Calculated properties

We ran PET-OMat, by classical dynamics on Ni3Li2F12 (space group Cmm2) (element: Li, temperature: 600, vacancies: 2) and found that its activation energy of Li's diffusion with 2% of its sites empty, in dynamics under a universal potential is 0.26 eV.